First-principles data

With BEEF-vdW on rev-vdW-DF2 geometries, we obtain for an ordered monolayer of the phosphonic acid C6H2F5O3P (R-PO(OH)2 → RPO3H* + H*, R = pentafluorophenyl, H* on a surface anion) on adsorbate-free wurtzite-structure ZnO(10-10) (2.98 molecules per nm², 1 per cell) (remark: not checked against measurements) a reaction energy per molecule (from the uncoated surface and the gas, negative if favourable) of -3.27 eV.
With r²SCAN+rVV10 on rev-vdW-DF2 geometries, we obtain for an ordered monolayer of the thiol C6H6S (R-SH → RS* + H*, R = phenyl, H* on a surface anion) on uncoated AlN(10-10) substrate (2.59 molecules per nm², 2 per cell) (remark: not checked against measurements) a reaction energy per molecule (from the uncoated surface and the gas, negative if favourable) of -3.74 eV.
With r²SCAN+rVV10 on rev-vdW-DF2 geometries, we obtain for an ordered monolayer of the silanetriol C18H40O3Si (O-H* + R-Si(OH)3 → O-Si(OH)2R* + H2O, R = octadecyl) on hydroxylated α-Al2O3(1-102) (terminal OH: 4.1 per nm², bridging OH: 4.1 per nm²) (4.11 molecules per nm², 1 per cell) (remark: not checked against measurements; the silanes aren't cross-linked) a reaction energy per molecule (from the uncoated surface and the gas, negative if favourable) of -3.40 eV.
With optB88-vdW on rev-vdW-DF2 geometries, we obtain for an ordered monolayer of the phosphonic acid C11H23O3P (R-PO(OH)2 → RPO3H* + H*, R = undec-10-enyl, H* on a surface anion) on adsorbate-free monoclinic ZrO2(-111) surface (2.25 molecules per nm², 1 per cell) (remark: not checked against measurements; protons moved, so the layer isn't quite the equation's product) a reaction energy per molecule (from the uncoated surface and the gas, negative if favourable) of -4.51 eV.
Calculations on an ordered monolayer of the phosphonic acid C2H7O3P (R-PO(OH)2 → RPO3H* + ½ H2, R = ethyl) on (111) face of bare aluminum (3.63 molecules per nm², 1 per cell) with r²SCAN+rVV10 on rev-vdW-DF2 geometries (remark: not checked against measurements; a thicker slab binds a little more weakly) yield a reaction energy per molecule (from the uncoated surface and the gas, negative if favourable) of -2.66 eV.
Calculations on an ordered monolayer of the carboxylic acid C11H5F17O2 (R-COOH → RCOO* + ½ H2, R = 1H,1H,2H,2H-perfluorodecyl) on uncoated RuAl(110) substrate (3.19 molecules per nm², 2 per cell) with r²SCAN+rVV10 on rev-vdW-DF2 geometries (remark: not checked against measurements; r2SCAN+rVV10's magnetism here may be an artefact) yield a reaction energy per molecule (from the uncoated surface and the gas, negative if favourable) of -2.13 eV and a work function of the uncoated surface of 4.82 eV.
With optB88-vdW on rev-vdW-DF2 geometries, we obtain for an ordered monolayer of the aminosilane C12H29NSi (O-H* + R-SiMe2(NMe2) → O-SiMe2R* + HNMe2, R = octyl) on 4H-SiC(0001):OH, with a 1:1 ratio of OH to top-layer Si atoms (2.04 molecules per nm², 1 per cell) (remark: not checked against measurements; on the hexagonally stacked one of this polytype's two terraces) a reaction energy per molecule (from the uncoated surface and the gas, negative if favourable) of -1.18 eV.
Calculations on an ordered monolayer of the carboxylic acid C12H22O2 (R-COOH → RCOO* + H*, R = undec-10-enyl, H* on a surface anion) on clean anatase TiO2(101) surface (3.45 molecules per nm², 2 per cell) with r²SCAN+rVV10 on rev-vdW-DF2 geometries (remark: not checked against measurements) yield a reaction energy per molecule (from the uncoated surface and the gas, negative if favourable) of -2.23 eV.
With optB88-vdW on rev-vdW-DF2 geometries, we obtain for an ordered monolayer of the aminosilane C10H17NSi (O-H* + R-SiMe2(NMe2) → O-SiMe2R* + HNMe2, R = phenyl) on hydroxylated rutile SnO2(110), with 4.7 terminal OH and 4.7 bridging OH per nm² (3.11 molecules per nm², 2 per cell) (remark: not checked against measurements; sensitive to the slab's thickness) a reaction energy per molecule (from the uncoated surface and the gas, negative if favourable) of -0.61 eV.
With r²SCAN+rVV10 on rev-vdW-DF2 geometries, we obtain for an ordered monolayer of the thiol C10H5F17S (R-SH → RS* + H*, R = 1H,1H,2H,2H-perfluorodecyl, H* on a surface anion) on bare tetragonal SrTiO3(001), TiO2-ended (1.65 molecules per nm², 1 per cell) (remark: not checked against measurements) a reaction energy per molecule (from the uncoated surface and the gas, negative if favourable) of -2.51 eV.
With r²SCAN+rVV10 on rev-vdW-DF2 geometries, we obtain for an ordered monolayer of the thiol C10H5F17S (R-SH → RS* + ½ H2, R = 1H,1H,2H,2H-perfluorodecyl) on bare Pt(111) (2.5 molecules per nm², 1 per cell) (remark: not checked against measurements) a reaction energy per molecule (from the uncoated surface and the gas, negative if favourable) of -2.72 eV and a work function of the uncoated surface of 5.84 eV.
With BEEF-vdW on rev-vdW-DF2 geometries, we obtain for an ordered monolayer of the amine C6H7N (R-NH2 → RNH2*, R = phenyl) on (110) face of bare molybdenum (4.09 molecules per nm², 2 per cell) (remark: not checked against measurements) a reaction energy per molecule (from the uncoated surface and the gas, negative if favourable) of -0.58 eV.
With r²SCAN+rVV10 on rev-vdW-DF2 geometries, we obtain for an ordered monolayer of the sulfonic acid C8H18O3S (R-SO3H → RSO3* + H*, R = octyl, H* on a surface anion) on uncoated MgO(100) substrate (3.79 molecules per nm², 1 per cell) (remark: not checked against measurements) a reaction energy per molecule (from the uncoated surface and the gas, negative if favourable) of -2.58 eV.
With rev-vdW-DF2, we obtain for an ordered monolayer of the sulfonic acid C6H6O3S (R-SO3H → RSO3* + ½ H2, R = phenyl) on bare Ag(111) (4.63 molecules per nm², 2 per cell) (remark: not checked against measurements) a reaction energy per molecule (from the uncoated surface and the gas, negative if favourable) of -1.20 eV, a reaction energy per area (from the uncoated surface and the gas, negative if favourable) of -5.5 eV/nm² and a work function of the uncoated surface of 4.78 eV.
With rev-vdW-DF2, we obtain for an ordered monolayer of the thiol C12H23F3S (R-SH → RS* + ½ H2, R = 12,12,12-trifluorododecyl) on (111) face of bare rhodium (3.22 molecules per nm², 1 per cell) (remark: not checked against measurements) a reaction energy per molecule (from the uncoated surface and the gas, negative if favourable) of -3.01 eV, a reaction energy per area (from the uncoated surface and the gas, negative if favourable) of -9.7 eV/nm² and a work function of the uncoated surface of 5.46 eV.
Calculations on an ordered monolayer of the thiol C7H8S (R-SH → RS* + H*, R = benzyl, H* on a surface anion) on uncoated GaN(10-10) substrate (4.06 molecules per nm², 2 per cell) with BEEF-vdW on rev-vdW-DF2 geometries (remark: not checked against measurements) yield a reaction energy per molecule (from the uncoated surface and the gas, negative if favourable) of -2.73 eV.
With r²SCAN+rVV10 on rev-vdW-DF2 geometries, we obtain for an ordered monolayer of the alcohol C8H18O (R-OH → RO* + H*, R = octyl, H* on a surface anion) on pristine (110) surface of rutile GeO2 (4.2 molecules per nm², 3 per cell) (remark: not checked against measurements; sensitive to the slab's thickness; protons moved, so the layer isn't quite the equation's product) a reaction energy per molecule (from the uncoated surface and the gas, negative if favourable) of -2.09 eV.
With r²SCAN+rVV10 on rev-vdW-DF2 geometries, we obtain for an ordered monolayer of the carboxylic acid C7H6O2 (R-COOH → RCOO* + ½ H2, R = phenyl) on (110) face of bare tantalum (3.72 molecules per nm², 2 per cell) (remark: not checked against measurements; a carboxylate has bent over, and binds through its carbon too) a reaction energy per molecule (from the uncoated surface and the gas, negative if favourable) of -4.10 eV.
Calculations on an ordered monolayer of the sulfonic acid C6H6O3S (R-SO3H → RSO3* + ½ H2, R = phenyl) on (100) face of bare copper (4.51 molecules per nm², 2 per cell) with optB88-vdW on rev-vdW-DF2 geometries (remark: not checked against measurements) yield a reaction energy per molecule (from the uncoated surface and the gas, negative if favourable) of -1.91 eV.
Calculations on an ordered monolayer of the amine C8H19N (R-NH2 → RNH2*, R = octyl) on (0001) face of bare titanium (5.39 molecules per nm², 2 per cell) with BEEF-vdW on rev-vdW-DF2 geometries (remark: not checked against measurements; r2SCAN+rVV10's magnetism here may be an artefact; without spin, though the layer may be magnetic) yield a reaction energy per molecule (from the uncoated surface and the gas, negative if favourable) of -1.11 eV.
With r²SCAN+rVV10 on rev-vdW-DF2 geometries, we obtain for an ordered monolayer of the phosphonic acid C10H6F17O3P (R-PO(OH)2 → RPO3* + H2, R = 1H,1H,2H,2H-perfluorodecyl) on bare Au(111) (2.75 molecules per nm², 1 per cell) (remark: not checked against measurements; without the herringbone reconstruction) a reaction energy per molecule (from the uncoated surface and the gas, negative if favourable) of 0.26 eV and a work function of the uncoated surface of 5.28 eV.
Calculations on an ordered monolayer of the thiol C18H38S (R-SH → RS* + H*, R = octadecyl, H* on a surface anion) on bare hexagonal La2O3(0001) (3.74 molecules per nm², 2 per cell) with rev-vdW-DF2 (remark: not checked against measurements; includes a rearrangement of the surface) yield a reaction energy per molecule (from the uncoated surface and the gas, negative if favourable) of -2.74 eV and a reaction energy per area (from the uncoated surface and the gas, negative if favourable) of -10.3 eV/nm².
Calculations on an ordered monolayer of the carboxylic acid C12H24O3 (R-COOH → RCOO* + ½ H2, R = 11-hydroxyundecyl) on bare Co(0001) (4.76 molecules per nm², 1 per cell) with rev-vdW-DF2 (remark: not checked against measurements) yield a reaction energy per molecule (from the uncoated surface and the gas, negative if favourable) of -1.98 eV, a reaction energy per area (from the uncoated surface and the gas, negative if favourable) of -9.4 eV/nm² and a work function of the uncoated surface of 5.23 eV.
Calculations on an ordered monolayer of the thiol C4H10S (R-SH → RS* + ½ H2, R = butyl) on bare CoSi2(111), ending in a Si-Co-Si trilayer (3.28 molecules per nm², 2 per cell) with optB88-vdW on rev-vdW-DF2 geometries (remark: not checked against measurements) yield a reaction energy per molecule (from the uncoated surface and the gas, negative if favourable) of -1.70 eV.
Calculations on an ordered monolayer of the amine C18H39N (R-NH2 → RNH2*, R = octadecyl) on (0001) face of bare ruthenium (3.97 molecules per nm², 1 per cell) with r²SCAN+rVV10 on rev-vdW-DF2 geometries (remark: not checked against measurements) yield a reaction energy per molecule (from the uncoated surface and the gas, negative if favourable) of -2.73 eV and a work function of the uncoated surface of 5.16 eV.